Relaxed structures from a DFT study of an ordered monolayer of the carboxylic acid C8H8O2 (R-COOH → RCOO* + ½ H2, R = benzyl) on bare NiAl(110)

They can include metastable forms, forms that only their symmetry keeps from distorting, and reference structures, such as a clean host or a free molecule. Many lattices were held, and may come from another functional. Learned potentials proposed many of the starting structures, and made any amorphous part.

A slab (16 Al, 16 C, 14 H, 16 Ni and 4 O atoms), relaxed in rev-vdW-DF2 with the first 16 atoms held:
66
Lattice="5.7149 0 0 0 8.0821 0 0 0 36" pbc="T T F"
Al 1.429 0 1
Al 4.286 0 1
Ni 0 2.021 1
Ni 2.857 2.021 1
Al 1.429 4.041 1
Al 4.286 4.041 1
Ni 0 6.062 1
Ni 2.857 6.062 1
Ni 0 0 3.021
Ni 2.857 0 3.021
Al 1.429 2.021 3.021
Al 4.286 2.021 3.021
Ni 0 4.041 3.021
Ni 2.857 4.041 3.021
Al 1.429 6.062 3.021
Al 4.286 6.062 3.021
Al 1.436 0.002 5.016
Al 4.279 0.002 5.02
Al 1.436 4.043 5.017
Al 4.279 4.043 5.02
Ni 2.856 6.062 5.044
Ni 0.001 2.022 5.102
Ni 2.857 2.021 5.052
Ni 0.001 6.063 5.1
Ni 0.006 0.002 6.857
Ni 2.851 0.006 6.91
Ni 0.004 4.046 6.857
Ni 2.852 4.049 6.911
Al 4.267 2.033 7.347
Al 1.445 2.036 7.369
Al 1.446 6.076 7.373
Al 4.267 6.075 7.351
O 4.58 1.918 9.221
O 1.121 1.964 9.249
O 4.583 5.962 9.225
O 1.123 6.003 9.252
C 5.702 1.823 9.831
C 5.704 5.865 9.834
H 3.2 2.616 10.904
H 3.199 6.651 10.902
H 5.416 0.34 11.263
C 0 1.41 11.279
H 5.419 4.38 11.263
C 0.001 5.45 11.281
H 1.041 1.446 11.626
H 1.042 5.486 11.63
C 3.563 2.668 11.933
C 3.562 6.704 11.931
C 4.812 2.123 12.267
C 4.81 6.161 12.267
H 1.815 3.704 12.645
H 1.813 7.743 12.64
C 2.782 3.279 12.918
C 2.78 7.318 12.914
C 5.243 2.194 13.6
C 5.24 6.234 13.601
H 0.498 1.767 13.872
H 0.495 5.808 13.874
C 3.216 3.341 14.242
C 3.212 7.382 14.239
C 4.454 2.793 14.581
C 4.45 6.834 14.58
H 2.597 3.826 15.002
H 2.593 7.868 14.997
H 4.812 2.837 15.613
H 4.807 6.879 15.612

A slab (16 Al, 16 C, 14 H, 16 Ni and 4 O atoms), relaxed in rev-vdW-DF2 with the first 16 atoms held:
66
Lattice="-5.7149 4.0411 0 -5.7149 -4.0411 0 0 0 36" pbc="T T F"
Ni -5.715 -2.02 1
Ni -2.857 -2.02 1
Al -10.001 0 1
Al -7.144 0 1
Al -4.286 0 1
Al -1.429 0 1
Ni -5.715 2.021 1
Ni -2.857 2.021 1
Al -7.144 -2.021 3.021
Al -4.286 -2.021 3.021
Ni -8.572 0 3.021
Ni -5.715 0 3.021
Ni -2.857 0 3.021
Ni 0 0 3.021
Al -7.144 2.021 3.021
Al -4.286 2.021 3.021
Ni -5.715 -2.019 5.045
Al -10.008 0 5.008
Al -7.136 0 5.014
Al -4.293 -0.001 5.008
Al -1.421 -0.002 5.014
Ni -5.711 2.022 5.037
Ni -2.858 -2.02 5.095
Ni -2.859 2.021 5.096
Ni -11.42 -0.006 6.904
Ni -8.581 0.002 6.853
Ni -5.705 -0.003 6.904
Ni -2.866 0 6.852
Al -7.125 -2.032 7.328
Al -7.125 2.01 7.335
Al -4.303 -2.033 7.362
Al -4.304 2.008 7.362
O -7.433 -1.907 9.201
O -3.978 -1.948 9.243
O -7.438 2.137 9.209
O -3.973 2.094 9.242
C -8.55 -1.799 9.815
C -2.843 -1.8 9.82
H -6.035 -2.563 10.886
H -6.041 1.491 10.891
H -8.237 -0.296 11.219
H -2.541 -0.296 11.225
C -8.55 -1.361 11.255
C -2.848 -1.363 11.261
H -3.888 -1.385 11.615
H -3.875 2.663 11.61
C -6.4 -2.615 11.914
C -6.406 1.436 11.919
C -7.649 -2.071 12.246
C -7.658 1.972 12.252
H -10.367 0.39 12.629
H -4.652 0.408 12.633
C -5.62 -3.227 12.9
C -5.623 0.827 12.904
C -8.082 -2.142 13.579
C -8.091 1.898 13.584
H -3.337 2.326 13.85
H -3.349 -1.722 13.855
C -6.055 -3.289 14.224
C -6.059 0.76 14.228
C -7.294 -2.741 14.561
C -7.3 1.302 14.566
H -5.438 -3.774 14.984
H -5.439 0.277 14.988
H -7.66 1.255 15.597
H -1.938 1.257 15.593

A slab (16 Al, 16 C, 14 H, 16 Ni and 4 O atoms), relaxed in rev-vdW-DF2 with the first 16 atoms held:
66
Lattice="2.8575 8.0821 0 -5.7149 0 0 0 0 36" pbc="T T F"
Al -4.286 0 1
Al -1.429 0 1
Ni -2.857 2.021 1
Ni 0 2.021 1
Al -1.429 4.041 1
Al 1.429 4.041 1
Ni -2.858 6.062 1
Ni 0 6.062 1
Ni -2.857 0 3.021
Ni 0 0 3.021
Al -4.286 2.021 3.021
Al -1.429 2.021 3.021
Ni -2.857 4.041 3.021
Ni 0 4.041 3.021
Al -1.429 6.062 3.021
Al 1.429 6.062 3.021
Al -4.289 0.002 5.028
Al -1.425 0.002 4.991
Ni -0.001 2.03 5.05
Al -1.426 4.044 5.022
Al 1.426 4.042 5.013
Ni 0.002 6.053 5.047
Ni -2.854 2.014 5.116
Ni -2.864 6.069 5.115
Ni -0.044 0.037 6.877
Ni -2.868 4.048 6.874
Ni 0.011 4.054 6.912
Ni 0.048 8.054 6.862
Al -4.309 2.04 7.317
Al -1.405 6.085 7.288
Al -1.422 2.066 7.38
Al 1.428 6.061 7.432
O -4.037 1.748 9.176
O -1.778 1.797 9.248
O -1.654 6.093 9.153
O 1.809 6 9.332
C -2.919 1.516 9.757
C -2.73 5.918 9.828
H 0.601 8.026 10.999
C -2.963 0.792 11.081
H -3.978 0.387 11.197
H -2.666 4.362 11.213
C -2.523 5.461 11.254
H -1.464 5.63 11.485
H -0.587 2.074 11.613
H 0.632 4.758 11.919
C -2.603 1.652 12.271
C -3.4 6.037 12.334
C -1.328 2.215 12.408
C 1.031 5.538 12.575
H -1.885 7.405 13.018
H -4.539 1.427 13.184
C -2.894 7.027 13.186
C -3.542 1.855 13.288
C -1.006 2.941 13.555
H -0.009 3.363 13.66
C 0.285 6.008 13.658
H -0.706 5.597 13.852
C 2.077 7.5 14.268
C -3.22 2.584 14.435
C 0.804 6.986 14.51
C -1.944 3.126 14.574
H -0.365 0.189 14.921
H -3.968 2.725 15.22
H 0.213 7.347 15.355
H -1.679 3.697 15.467

A slab (20 Al, 16 C, 14 H, 20 Ni and 4 O atoms), relaxed in rev-vdW-DF2 with the first 20 atoms held:
74
Lattice="-8.5724 8.0821 0 -2.8575 -4.0411 0 0 0 36" pbc="T T F"
Ni -2.857 -2.02 1
Al -4.286 0 1
Al -1.429 0 1
Ni -8.572 2.021 1
Ni -5.715 2.021 1
Ni -2.858 2.021 1
Al -10.001 4.041 1
Al -7.144 4.041 1
Al -4.286 4.041 1
Ni -8.572 6.062 1
Al -4.286 -2.021 3.021
Al -1.429 -2.021 3.021
Ni -5.715 0 3.021
Ni -2.857 0 3.021
Ni 0 0 3.021
Al -7.144 2.021 3.021
Al -4.286 2.021 3.021
Ni -8.572 4.041 3.021
Ni -5.715 4.041 3.021
Al -7.144 6.062 3.021
Ni -2.873 -2.02 5.026
Al -1.424 -0.002 5.015
Ni -5.717 2.019 5.02
Al -10.002 4.043 5.017
Al -4.288 4.04 5.017
Ni -8.552 6.061 5.031
Al -4.298 0.004 5.052
Al -7.133 4.036 5.053
Ni -8.554 2.014 5.16
Ni -2.879 2.026 5.155
Ni -2.826 -0.001 6.895
Ni -5.771 0.053 6.932
Ni -8.6 4.041 6.901
Ni -5.663 3.98 6.935
Ni -8.573 8.079 6.918
Al -10.002 6.057 7.16
Al -4.248 -1.986 7.288
Al -7.183 6.022 7.313
Al -7.153 2.035 7.487
Al -4.277 1.994 7.503
O -4.407 -1.962 9.15
O -7.022 6.069 9.185
O -7.63 2.151 9.346
O -3.789 1.897 9.372
C -2.606 1.957 9.864
C -8.801 2.144 9.868
H -1.117 -0.245 10.02
H -5.346 3.793 10.392
H -9.345 5.532 10.821
C -1.5 -0.53 11.005
C -2.381 1.846 11.348
C -8.957 2.264 11.359
C -5.668 3.784 11.438
C -1.299 -1.835 11.463
H -4.33 -1.616 11.582
H -5.4 1.654 11.594
H -9.92 2.767 11.554
C -2.183 0.406 11.796
H -8.144 2.894 11.753
H -3.229 2.292 11.887
C -5.681 2.566 12.127
C -6.091 4.96 12.066
C -1.759 -2.218 12.725
C -2.652 0.009 13.057
H -10.174 4.844 13.084
C -6.522 4.896 13.401
C -2.434 -1.29 13.522
C -6.089 2.514 13.46
H -3.192 0.73 13.679
H -6.87 5.807 13.897
H -6.112 1.559 13.991
C -6.511 3.686 14.096
H -2.806 -1.583 14.507
H -6.848 3.655 15.135

A slab (20 Al, 16 C, 14 H, 20 Ni and 4 O atoms), relaxed in rev-vdW-DF2 with the first 20 atoms held:
74
Lattice="2.8575 8.0821 0 -5.7149 4.0411 0 0 0 36" pbc="T T F"
Ni -2.857 2.021 1
Ni 0 2.021 1
Al -4.286 4.041 1
Al -1.429 4.041 1
Al 1.429 4.041 1
Ni -2.857 6.062 1
Ni 0 6.062 1
Al -1.429 8.082 1
Al 1.429 8.082 1
Ni -2.858 10.103 1
Ni 0 0 3.021
Al -1.429 2.021 3.021
Ni -2.857 4.041 3.021
Ni 0 4.041 3.021
Al -4.286 6.062 3.021
Al -1.429 6.062 3.021
Al 1.429 6.062 3.021
Ni -2.857 8.082 3.021
Ni 0 8.082 3.021
Al -1.429 10.103 3.021
Ni 0.004 2.024 5.017
Al -4.287 4.042 5.03
Al -1.424 4.038 5.013
Al 1.425 4.04 5.032
Al -1.422 8.084 5.024
Al 1.422 8.084 5.016
Ni -0.007 10.1 5.019
Ni -2.853 6.053 5.133
Ni -0.004 6.06 5.082
Ni -2.862 10.112 5.13
Ni -0.012 0.034 6.894
Ni -2.845 4.021 6.894
Ni -0.014 4.037 6.925
Ni -2.844 8.081 6.887
Ni 0.004 8.092 6.928
Al -1.431 2.026 7.183
Al 1.416 6.051 7.349
Al -4.314 6.075 7.409
Al -1.41 6.079 7.379
Al -1.399 10.111 7.392
O -1.699 5.967 9.247
O 1.714 6.025 9.213
O -3.959 5.904 9.28
O -1.752 10.257 9.27
C -2.815 5.782 9.844
C -2.897 10.215 9.845
H 1.285 8.266 9.943
H -2.625 2.191 10.864
C 1.378 8.462 11.014
C -2.77 5.339 11.289
C -2.973 10.344 11.341
H -3.535 4.552 11.405
C -2.088 1.523 11.542
H -1.775 4.908 11.475
H -3.559 9.479 11.703
C 2.081 7.58 11.844
H -1.962 10.245 11.762
H 0.535 2.416 11.891
C -3.054 6.455 12.275
C -4.37 6.89 12.484
H -0.981 6.714 12.846
C -2.019 1.794 12.909
C -2.016 7.026 13.023
C 2.166 7.875 13.214
H -2.502 2.685 13.323
C 1.068 3.803 13.463
H 0.035 4.12 13.633
C 1.544 9.006 13.745
H -2.985 11.248 13.872
C -2.297 7.979 14.006
C -3.614 8.378 14.239
H -1.478 8.404 14.592
H -1.231 1.134 14.814
H -3.838 9.108 15.02

A slab (20 Al, 16 C, 14 H, 20 Ni and 4 O atoms), relaxed in rev-vdW-DF2 with the first 20 atoms held:
74
Lattice="-8.5724 8.0821 0 -2.8575 -4.0411 0 0 0 36" pbc="T T F"
Ni -2.857 -2.02 1
Al -4.286 0 1
Al -1.429 0 1
Ni -8.572 2.021 1
Ni -5.715 2.021 1
Ni -2.858 2.021 1
Al -10.001 4.041 1
Al -7.144 4.041 1
Al -4.286 4.041 1
Ni -8.572 6.062 1
Al -4.286 -2.021 3.021
Al -1.429 -2.021 3.021
Ni -5.715 0 3.021
Ni -2.857 0 3.021
Ni 0 0 3.021
Al -7.144 2.021 3.021
Al -4.286 2.021 3.021
Ni -8.572 4.041 3.021
Ni -5.715 4.041 3.021
Al -7.144 6.062 3.021
Ni -2.863 -2.028 5.03
Al -4.281 -0.001 5.034
Al -1.419 -0.003 5.029
Ni -5.718 2.02 5.035
Al -10.006 4.042 5.033
Al -7.15 4.04 5.032
Al -4.292 4.04 5.019
Ni -8.563 6.067 5.024
Ni -8.578 2.023 5.149
Ni -2.857 2.017 5.146
Ni -5.729 0.024 6.895
Ni -2.836 -0.029 6.907
Ni -5.717 4.015 6.906
Ni -8.578 4.064 6.914
Ni -8.567 8.075 6.949
Al -9.994 6.052 7.179
Al -4.258 -2.014 7.361
Al -7.136 2.007 7.366
Al -4.299 2.013 7.368
Al -7.168 6.045 7.431
O -4.591 -1.993 9.225
O -3.991 1.982 9.243
O -7.42 2.126 9.234
O -6.822 6.181 9.306
C -2.858 1.986 9.837
H -1.962 -0.362 9.899
C -8.529 2.286 9.853
H -10.319 5.409 10.695
C -2.196 -0.583 10.945
C -2.839 1.863 11.336
C -8.464 2.741 11.292
C -2.061 -1.897 11.401
H -9.139 3.606 11.384
H -7.436 3.081 11.487
H -4.879 -1.547 11.729
H -3.798 2.243 11.72
C -2.646 0.427 11.802
H -6.98 0.629 12.137
C -8.862 1.677 12.29
C -5.103 4.697 12.624
C -2.353 -2.216 12.727
H -7.975 6.529 12.651
C -7.253 5.753 12.922
C -2.934 0.099 13.136
H -10.836 4.837 13.082
C -2.783 -1.209 13.598
C -5.443 3.739 13.581
H -3.282 0.879 13.82
H -4.729 2.953 13.841
C -7.589 4.799 13.886
C -6.684 3.791 14.221
H -8.566 4.843 14.373
H -3.017 -1.448 14.638
H -6.949 3.04 14.969
